Cu2MgSiTe4 (C2/m, No. 12); r2SCAN+rVV10; formation energy -0.2 eV/atom
BaV3Rh5 (Cmcm, No. 63); DFT-r2SCAN; formation energy -0.3 eV/atom
BaNi4O8 (R-3m, No. 166); r2SCAN+U; formation energy -1.2 eV/atom
CaFeSn3 (Pm-3n, No. 223); DFT-r2SCAN; formation energy -0.2 eV/atom